## CsTh2(PO4)3 [C2/c], (20-1) surface, ending in O over O and O
r2SCAN results
filled surface-state level above E_v: 0.29 eV
mean in-plane tensile surface stress: 0.8 N/m

## GeV2O4F2 [Pnma], (110) slab, terminated by O over V
r2SCAN+U results
filled surface-state level above E_v: 0.22 eV
mean in-plane tensile surface stress: 0.2 N/m

## Bi2ZnF12 [P-1], (011) surface, ending in F over F and F
r2SCAN+rVV10 results
filled surface-state level above E_v: 0.40 eV
mean in-plane tensile surface stress: 0.3 N/m

## Zn4B6O12S [I-43m], (110) slab, terminated by half a plane of B over 2 O
r2SCAN results
filled surface-state level above E_v: 0.92 eV
E_CBM − E_SS (lowest unoccupied surface state): 0.31 eV
mean in-plane tensile surface stress: -0.3 N/m

## Ba3P4O13 [P-1], (2-10) surface, ending in O over O (out of 3 O), 2 O (out of 3 O) and 3 O
r2SCAN results
filled surface-state level above E_v: 0.81 eV
mean in-plane tensile surface stress: 0.6 N/m

## olivine Mn2GeO4, (100) slab, terminated by Mn over 2 O
r2SCAN+U results
filled surface-state level above E_v: 0.29 eV
mean in-plane tensile surface stress: -1.3 N/m

## calcium-ferrite-type CaGa2O4, (100) slab, terminated by Ca over O
r2SCAN results
filled surface-state level above E_v: 0.31 eV
E_CBM − E_SS (lowest unoccupied surface state): 0.52 eV
mean in-plane tensile surface stress: 0.3 N/m

## CaB2O(OH)6·2H2O [P-1], (001) slab, terminated by H over OH
r2SCAN+rVV10 results
filled surface-state level above E_v: 0.11 eV
E_CBM − E_SS (lowest unoccupied surface state): 0.49 eV
mean in-plane tensile surface stress: 0.3 N/m